Simulation summary

When BaPTe$_{3}$ in P2$_{1}$/c (temperature: 300) is calculated with Boltzmann equation in r²SCAN, the average lattice thermal conductivity at 300 K from the Boltzmann transport equation with r2SCAN is 0.56 W m-1 K-1, the κ$_{lat}$ along the lowest-conductivity axis (T = 300 K, BTE, r²SCAN) is 0.47 W m-1 K-1, the κ$_{L}$ anisotropy (max/min) at 300 K from the r²SCAN phonon BTE is 1.57, the mean relative phonon linewidth at 300 K (BTE, r2SCAN) is 2.80 % and the relative coherence contribution to the lattice thermal conductivity at 300 K (BTE, r2SCAN) is 19.00 %.

We ran Boltzmann equation in r²SCAN+rVV10 on Zn2PI in Pna21 (temperature: 300) and found that its average lattice thermal conductivity at 300 K from the Boltzmann transport equation with r2SCAN is 1.05 W m-1 K-1, its κ$_{lat}$ along the lowest-conductivity axis (T = 300 K, BTE, r²SCAN) is 1.00 W m-1 K-1, its κ$_{L}$ anisotropy (max/min) at 300 K from the r²SCAN phonon BTE is 1.14, its r2SCAN+vdW average phonon linewidth-to-frequency ratio at 300 K is 3.9 % and its relative coherence contribution to the lattice thermal conductivity at 300 K (dispersion-corrected r2SCAN) is 20 %.